Within r2SCAN+rVV10, Ag<sub>2</sub>ZnSnTeSe<sub>3</sub> (#8) is found to have a volume of 27.2 Å³/atom.